Computed values

[hybrid DFT (HSE06)] wurtzite ZnO, Zn-site Co, charge 0, spin 3/2, about C3v symmetry, nucleus: Zn with 4 O at 1.97 to 1.98 Å, 3.21 Å from the atom with the most spin, mean of 3 alike (remark: the isotropic part lacks core polarization): ⁶⁷Zn isotropic hyperfine interaction A_iso = 0.36 MHz, axial component (A∥ − A_iso)/2 of the ⁶⁷Zn hyperfine tensor = 0.15 MHz